Simulation summary

compound, symmetry, system, theory, remark, theoretical highest occupied to lowest unoccupied eigenvalue gap [eV]
Na3Ca3InP4, P63mc, "neutral P vacancy (4-fold site), 44-atom cell", PBEsol0, -, 0.000
RuAl2, "I4/mmm, No. 139", "Pb_Ru, 1-in-16 replacement", r²SCAN+rVV10, -, 0.000
ordered Mg0.2Hg0.8Te, "R3m, No. 160", "V_Mg^{0}, 40 atoms per supercell", GGA-PBEsol, -, 0.000
LiTaIrAl, "F-43m, No. 216", "Ta_Li^{0}, 32 atoms per supercell", r²SCAN+rVV10, "doubtful: the moment doesn't fit the electron count, so bands are partly filled on this k-mesh", 0.000